Computed values

## monoclinic Rb4Ba2SnSb4 [Cc]
r2SCAN+rVV10 results
E_f: -0.80 eV per atom

## trigonal Ba6N3HBr2 [P-3m1]
r2SCAN+rVV10 results
E_f: -1.23 eV per atom

## Sr3MgIn2 [P4/mmm]
r²SCAN results
E_f: -0.38 eV per atom

## monoclinic KLiTlCl3 [P21/m]
r2SCAN+rVV10 results
E_f: -1.83 eV per atom

## rhombohedral K3NaMgCl6 [R-3c]
r2SCAN+rVV10 results
E_f: -2.28 eV per atom

## triclinic C23H45N3O3 [P1]
r2SCAN+rVV10 results
E_f: -0.26 eV per atom

## tetragonal Ca2Pd5InGe2 [P4/mbm]
r²SCAN results
E_f: -0.68 eV per atom

## LiCoGaF6 [P42nm]
r2SCAN+U results
E_f: -2.82 eV per atom

## tetragonal LaIr2Si [I41/amd]
r²SCAN results
E_f: -1.07 eV per atom

## Ba8RhP3Cl4 [R-3m]
r2SCAN+rVV10 results
E_f: -1.82 eV per atom

## monoclinic La6PtS5 [C2/m]
r2SCAN+rVV10 results
E_f: -2.24 eV per atom

## monoclinic BaLa5In6 [P2/m]
r²SCAN results
E_f: -0.60 eV per atom

## monoclinic Cu3F8 [P21/c]
r²SCAN results
E_f: -1.69 eV per atom

## monoclinic Pb2MnSbO8 [C2/m]
r²SCAN results
E_f: -1.35 eV per atom

## monoclinic CsU2(PO4)3 [P21/c]
r2SCAN+U results
E_f: -2.99 eV per atom

## monoclinic NaCeVO5 [C2/c]
r²SCAN results
E_f: -2.89 eV per atom

## tetragonal MgPd6Sb [P4/mmm]
r²SCAN results
E_f: -0.45 eV per atom

## monoclinic Ba2PtNpO6 [C2/m]
r²SCAN results
E_f: -2.69 eV per atom

## trigonal GaCmI [P-3m1]
r2SCAN+rVV10 results
E_f: -1.10 eV per atom

## orthorhombic SrCaHgAs2 [Cmc21]
r2SCAN+rVV10 results
E_f: -1.08 eV per atom

## monoclinic CoFeSe4 [P21/c]
r²SCAN results
E_f: -0.28 eV per atom

## tetragonal Nb3Au [P4/mmm]
r²SCAN results
E_f: -0.09 eV per atom

## monoclinic NiFeCl6 [C2/m]
r2SCAN+U+rVV10 results
E_f: -0.78 eV per atom

## monoclinic K2LiTl3Cl6 [C2/m]
r2SCAN+rVV10 results
E_f: -1.68 eV per atom